r2SCAN gives a near-interface V_Si at SiO₂/4H-SiC(1-100) (3.8 Å into the 4H-SiC from interface 2, at a site bonded to 4 C, Fermi level at the VBM of 4H-SiC, against Si) (remark: one site in one model; the defect moves or rebonds away from this site; not checked against measurements) a formation energy (charge +2) of 4.75 eV, a formation energy (charge +1) of 5.59 eV and a formation energy (charge 0) of 7.10 eV.

LAK on r²SCAN geometries gives a Zn atom (bonded to 4 O; 2.84 Å from the defect) at interstitial H (charge +1; as a hydroxyl; nearest metals Zn at 2.4 Å, Ga at 2.5 Å, In at 2.7 Å, Zn at 2.8 Å and Zn at 2.9 Å) in amorphous In-Ga-Zn oxide (In:Ga:Zn = 1:2:1) (remark: such values missed their lab check; a learned potential made the glass) a quadrupole coupling C_Q of ⁶⁷Zn of -23.4 MHz.

DD-PBE0 gives interstitial H in amorphous In-Mg-O with an In/Mg atomic ratio of 5/1 (mean across samples, E_F at CBM, reservoir ½H₂) (remark: a learned potential made the glass; not checked against measurements) a formation energy at the most stable site (charge +1) of -1.14 eV and a formation energy at the most stable site (charge -1, counting only the hydride at -1) of 0.80 eV.

r2SCAN gives a Ga atom (bonded to 4 O; 3.73 Å from the defect) at interstitial H (charge -1; as H on metal; nearest metals Ga at 1.6 Å, Ga at 2.0 Å, Ga at 2.9 Å, Ga at 3.0 Å and In at 3.1 Å) in amorphous In-Ga oxide (In:Ga = 1:2) (remark: not checked against measurements; a learned potential made the glass; usually not the lowest form at this charge; without the cell's charged background, about 0.2 eV higher per unit of positive charge; with the core hole its sign may differ) an initial-state Ga 1s binding-energy shift (relative to its element's mean in the defect-free film) of -0.20 eV and an initial-state Ga 1s binding-energy shift (relative to the same atom without the defect) of -0.19 eV.

DD-PBE0 on HSE06 geometries predicts that Ge on La's site in hexagonal La2O3 [P-3m1] (charge 0, spin 1/2, about C3v symmetry, nucleus: O with 5 La at 2.39 to 2.84 Å, 3.39 Å from the atom with the most spin, mean of 3 alike) (remark: this charge is never the stable one) has an isotropic ¹⁷O hyperfine coupling a of -4.85 MHz, an axial ¹⁷O hyperfine coupling b (A∥ = a + 2b) of -1.15 MHz, a quadrupole coupling eQVzz/h of ¹⁷O of 1.49 MHz and a net spin on the atom (in its Voronoi cell) of 0.015 electrons.

r2SCAN gives an Y-on-Hf substitution neighboring a Sc-on-Hf substitution in baddeleyite-type hafnium oxide (minimum-energy configuration at every charge state) (remark: the pair may not be bound; not checked against measurements) a lowest principal value of the elastic dipole (positive if it expands the crystal) (charge -2, Fermi level at the valence band top) of 7.1 eV, a middle principal value of the elastic dipole (positive if it expands the crystal) (charge -2, Fermi level at the valence band top) of 9.0 eV and a highest principal value of the elastic dipole (positive if it expands the crystal) (charge -2, Fermi level at the valence band top) of 17.5 eV.

LAK + Landauer transport predicts that Ni replacing Al at the Σ = 3 (112)[1-10] symmetrical tilt grain boundary in Cu3Au-type Al₃Sc (number of solute atoms per unit GB area = 0.61 nm⁻²) (remark: the same calculation in r2SCAN missed its lab check on pure metals' clean boundaries; may not be converged) has a specific resistance added to the clean boundary's of 0.15 fΩ m², a specific resistance of 1.93 fΩ m², a mean electron reflection probability of 52.0 % and a Landauer conductance per area of 0.2697 ×10¹⁵ S/m².

PBEsol gives the band of the bend of SiH bonded to three Si (4 modes per cell) at the reacting site after the step Si-H* + RuCp2 → Si-Ru(C5H5)* + CpH on H-passivated Si(100)-2×1 surface made up of H–Si–Si–H dimers (cell covering 1.2 square nanometres) (remark: not checked against measurements; the product may have lower forms) an infrared intensity (per cell, field normal to the surface) of 0.4 km/mol.